bare W(110), surface W atom (bonded to 10 W, and to P of the adsorbate; level with the adsorbate-free surface's top heavy atom) beside reacted BuPO3H2 (split into C4H10O2P (on W) and OH (on W)), coverage 0.67 per nm²; r2SCAN ΔSCF on r2SCAN+rVV10 geometries (remark: its lab check passed, but had no case like this; other products may be lower); core-level W 4f7/2 binding energy (from the Fermi level, calibrated to one measured line) 30.88 eV; core-level W 4f7/2 binding-energy shift (relative to the substrate's own line) -0.51 eV; initial-state part of the W 4f7/2 shift (relative to the substrate's own line) -0.44 eV; final-state (screening) part of the W 4f7/2 shift (relative to the substrate's own line) -0.07 eV